[r²SCAN] amorphous Ga-Zn-O with Ga:Zn = 5:1, Ga atom (bonded to 4 O; 3.51 Å from the defect) at an O vacancy holding one H (charge -1; as H on metal; the missing O was bonded to 2 Ga and 2 Zn; nearest metals Zn at 1.6 Å, Ga at 1.8 Å, Ga at 2.1 Å, Zn at 2.2 Å and Ga at 3.2 Å) (remark: not checked against measurements; a learned potential made the glass; metals trap two of the electrons; without the cell's charged background, about 0.2 eV higher per unit of positive charge; with the core hole its sign may differ): Ga 1s XPS binding energy shift (initial-state approximation) referenced to the mean of all Ga sites in the defect-free film = 0.17 eV, initial-state chemical shift of the Ga 1s XPS binding energy from the same atom's defect-free value = -0.21 eV
[DD-PBE0 on HSE06 geometries] monoclinic ZrO₂ in P2₁/c, vacancy–La defect pair (V_O–La_Zr), charge +2, spin 1/2, on the O site with 3 Zr at a mean 2.09 Å, about C1 symmetry, nucleus: O with 3 Zr at 2.15 to 2.62 Å and 1 O at 2.43 Å, with the most spin: ¹⁷O Fermi contact term = -44.1 MHz, uniaxial hyperfine constant b of the oxygen-17 nucleus (A∥ = a + 2b) = -112 MHz, ¹⁷O quadrupole coupling constant = -11.9 MHz, net unpaired spin inside the atomic Voronoi polyhedron = 0.742 electrons
[harmonic transition-state theory on r2SCAN+rVV10//rev-vdW-DF2] reaction Al(iPr-amd)Cl* → AlCl* + iPr-amd* on Al/Cu-terminated θ-CuAl2(101), iPr-amd: N,N'-diisopropylacetamidinate (remark: the same calculation in rev-vdW-DF2 missed its lab check on barriers): lg(k_fwd/s⁻¹) at 200 °C = -3.1, lg(k_fwd/s⁻¹) at 300 °C = -0.4, lg(k_fwd/s⁻¹) at 400 °C = 1.6, log10 k_b (s⁻¹ per site, unit coverages) at 300 °C = 3.1
[optB88-vdW//rev-vdW-DF2] elementary step IrF₆* → IrF₅* + F* on O-covered Ir(211) with 7.3 preadsorbed O atoms per nm², 1.09 nm² cell (remark: the same calculation in rev-vdW-DF2 missed its lab check on clean surfaces' barriers; the layer rearranges into a higher form than its reference, and a lower one may exist): E_TS − E_IS, with the adsorbed reactant as initial state = 0.95 eV
[RPBE//rev-vdW-DF2] reaction Hf(N(CH3)2)3(Cp)* → Hf(CH3NCH2)(N(CH3)2)2(Cp)* + H* on Si-terminated HfSi(210) (axes b < c < a) (remark: this method puts whole depositions too far uphill): energy of reaction with all species adsorbed separately = 0.26 eV
[HSE] interstitial H near the interface of amorphous SiO2 on β-Ga2O3(-201), 0.1 Å into the β-Ga2O3 from interface 2, bonded to 1 O at charge +1, bonded to 1 Ga at charge -1 (remark: one site in one model; the H stays a proton, with its electrons on the stack's own atoms; this method missed its lab check): isotropic 69Ga hyperfine splitting constant of the atom bearing the most spin density, in the 0 charge state = 5625.5 MHz
[RPBE on r2SCAN geometries] palladium in place of an tantalum atom in amorphous Ir₄₅Ta₅₅, mean over sites (remark: not checked against measurements; a learned potential made the glass; only 1 site gave a value; sites were chosen for an easy hop of the host's atom): E_b(solute–V_Ta), neighbouring pair, positive for attraction = -0.32 eV, jump barrier into an adjacent tantalum vacancy = 0.31 eV
[r2SCAN+rVV10] amorphous LaAlO3, reaction Al-O + H2O → Al-OH + H-O of one molecule with one Al-O bond, at one 1.73 Å bond picked as typical, with the attacked Al bonded to 4 O, and the leaving O to 2 Al and 2 La at angles of 84°, 118° and 131° to the bond, in the product (remark: a learned potential made the glass; other bonds change too; the attacked bond doesn't fully break): QTAIM charge of the attacked Al center = 2.50 e, Bader effective charge of the departing O atom = -1.54 e, Bader charge of the molecule-derived O = -1.39 e, atoms-in-molecules (AIM) net charge of the transferred hydrogen = 0.64 e
[r²SCAN] amorphous phase of In-Ga-Zn-O with 3:1:1 cation stoichiometry, In atom (bonded to 6 O; 2.72 Å from the defect) at interstitial H (charge +1; as a hydroxyl; nearest metals In at 2.5 Å, Ga at 2.6 Å, In at 2.7 Å, In at 2.7 Å and In at 2.7 Å) (remark: not checked against measurements; a learned potential made the glass; without the cell's charged background, about 0.2 eV higher per unit of positive charge; with the core hole its sign may differ): In 1s XPS binding energy shift (initial-state approximation) referenced to the mean of all In sites in the defect-free film = 0.01 eV, initial-state chemical shift of the In 1s XPS binding energy from the same atom's defect-free value = 0.10 eV
[HSE06 ΔSCF on r2SCAN+rVV10 geometries] hydroxylated bixbyite Y2O3(111), with 3.1 bridging OH per nm², surface Y atom (bonded to 5 O, and to Cl of the adsorbate; 1.5 Å below the adsorbate-free surface's top heavy atom; one of 3 alike) beside the adsorbed product of the step O-H* + TiCl4 → O-TiCl3* + HCl, coverage 0.52 per nm² (remark: its lab check passed, but had no case like this; its calibration, in a metal, may not carry over; the product may have lower forms; less sure for a transition metal in a compound): Y 3d5/2 core ionization energy (relative to the vacuum level of the surface with no adsorbate, calibrated using one experimental peak) = 160.42 eV
[r2SCAN+rVV10] Ru(0001) (clean), band of the symmetric Ga-C stretch of CH3 bonded to Ga (one mode per cell) at the reacting site after the step GaMe3 → GaMe2* + Me*, 1.0 nm² cell (remark: such values missed their lab check in r2SCAN+rVV10; the product may have lower forms): harm. freq. = 510 cm-1, harmonic freq. (deuterated, H → D) = 469 cm-1
[r2SCAN+rVV10] H-terminated Ge(111) (one H per surface Ge atom), gain peak (mostly the rock of CH3 bonded to N; the lower in wavenumber of 2 such) in the infrared difference spectrum (after less before, reacting groups only, field normal to the surface, 20 cm-1 line width) of the step Ge-H* + Hf(NMe2)4 → Ge-Hf(NMe2)3* + HNMe2, 1.2 nm² cell (remark: the product may have lower forms): harm. freq. = 1147 cm-1
[ωB97M-V//ωB97X-D3(BJ)] gas-phase oxidative addition Rh(MeCp) + GeH4 → RhH(GeH3)(MeCp) (remark: this method missed its lab check on transition metals' reaction enthalpies; a species has a lower, rearranged form; a species has a lower isomer): ΔH of reaction at 298 K = -161.9 kJ/mol, Gibbs free energy change for the reaction at 100 °C and 1 bar = -103.6 kJ/mol, Gibbs free energy change for the reaction at 200 °C and 1 bar = -87.5 kJ/mol, Gibbs free energy change for the reaction at 300 °C and 1 bar = -71.5 kJ/mol, Gibbs free energy change for the reaction at 400 °C and 1 bar = -55.6 kJ/mol
[ωB97M-V/SMD//B3LYP-D4] HO₂⁻ cleavage of the Si–N bond in Si(OH)₂F–NHSiH₃ (Si3N4 cluster model) in aqueous solution, without O–O bond scission, 3 further explicit waters, etchant at 1 mol/L, associative path (remark: this method missed its lab check): relative electronic energy of the product complex (separated reactants set to zero) = -113.8 kJ/mol
[r2SCAN+rVV10] initially bare Si0.5Ge0.5(100), with buckled dimers (p(2×2)), after adsorbing 8.2 Cl per nm², 1.23 nm² cell (remark: a rebuilt layer, which a real surface needn't reach; from a provisional projection; one random arrangement of the alloy): mean Cl-Si ICOHP for added Cl bonded to 1 Si = -7.10 eV, ICOBI-derived mean bond order of Cl–Si bonds formed by added Cl having 1 Si in the first coordination shell = 0.89
[r2SCAN ΔSCF on HSE06 geometries] non-crystalline Al₂O₃ layer over a non-crystalline InGaZn₄O₇ underlayer, O atom (bonded to 3 Al at 1.73 to 1.82 Å; 3.3 Å from the defect's centre; 4.1 Å into the amorphous Al2O3 from the interface) at an O vacancy with 2 N in place of 2 O beside it (charge +5; spin moment 1 μB; 0.9 Å into the amorphous Al2O3 from the interface) in a stack (remark: atoms' shifts narrowly missed their lab check; one small model of the interface; the mean of any spin-split line; includes a wider rearrangement of the stack; atoms move off their sites): O 1s core-level shift relative to the same atom in the defect-free structure = 2.53 eV